Simulation summary

PBEsol predicts that germanium at the aluminum position (Ge_Al) (site 1 of 2) in trigonal Ga3Al2BAs6 in P3m1 (1 in 6) has a calculated energy gap between occupied and unoccupied states of 0.000 eV.
r²SCAN gives trigonal HfZr2Se3Te3 in P3m1 a density of states N(E) averaged over approximately E_F ± 0.4 eV of 0.204 states/eV per atom.
r²SCAN gives a neutral missing titanium atom (Va_Ti) (site 1 of 2) in monoclinic Ti4VCrN6 in C2/m (24-atom cell) (remark: doubtful) an average outward movement of the atoms coordinating the defect site of 0.074 Å and a maximum displacement of a host atom from its unrelaxed position of 0.093 Å.
HSE06 predicts that tetragonal CaYSn2 in P4/mmm has an enthalpy of formation of -0.68 eV atom⁻¹.
HSE06 gives InAl2N2P in Cm a calculated largest energy gap near the Fermi level of 1.003 eV and a calculated energy gap between occupied and unoccupied states of 1.003 eV.
PBEsol predicts that nickel at the cobalt position (Ni_Co) in rhombohedral Mg2FeCo3 in R-3m (1 in 12) has a density of states N(E) averaged over approximately E_F ± 0.4 eV of 1.081 states/eV per atom, a spin polarization near the Fermi level of -39.14 %, a M_tot per cell of 21.41 μ_B and a largest atomic spin magnetic moment of 2.209 μ_B.
r²SCAN gives Ti2PS2 in R-3m (remark: doubtful: it includes the strain energy of another functional's geometry) an enthalpy of formation of -1.40 eV atom⁻¹.
PBEsol predicts that the (10-10) surface of hexagonal CaMgIn in P-62m (6.9 Å film) has a WF of 3.07 eV.
r²SCAN gives the (11-20) surface of monoclinic ordered In0.8Al0.2P0.8Sb0.2 in Cm (4.2 Å film) a mean NN distance of 2.465 Å, a separation of the film's two opposite outermost atomic planes of 3.379 Å and a minimum interatomic distance of 2.291 Å.
r2SCAN+D3(BJ) predicts that a 2D sheet of monoclinic copper germanate in C2/m (1 layer) (remark: not the ground state) has a VBM depth below vacuum of 6.90 eV.
PET-OMAD-S (machine-learned potential) predicts that a neutral zinc antisite on the aluminum site (Zn_Al) (6-fold site) in rhombohedral Y3Zn2Al7 in R-3m (48-atom cell, from the pure elements) has an energy of formation of 0.01 eV.
LAK gives tetragonal IrSn4 in P4/nbm a reflectivity R(λ = 589 nm) of 60.86 %, a refractive index n (λ = 589 nm) of 3.402, an extinction coefficient at 589 nm of 3.923, a refractive index n (λ = 193 nm) of 0.842 and an extinction coefficient at 193 nm of 2.399.
MACE-MPA-0 (machine-learned potential) predicts that rhombohedral ordered Cd0.6Zn0.4Se0.4Te0.6 in R3m has a K_0 of 41 GPa.
r2SCAN+D3(BJ) predicts that a 2D sheet of hexagonal Ni2PTe2 in P63/mmc (1 layer) has a density of states N(E) averaged over approximately E_F ± 0.2 eV of 0.480 states/eV per atom.
r²SCAN predicts that a neutral cobalt antisite on the zinc site (Co_Zn) in rhombohedral Mg2CoZn3 in R-3m (24-atom cell) has an average outward movement of the atoms coordinating the defect site of -0.054 Å and a maximum displacement of a host atom from its unrelaxed position of 0.086 Å.
HSE06+D3(BJ) predicts that a 2D sheet of monoclinic gold(I) iodide in C2/m (4 layers) has an EA of 3.19 eV.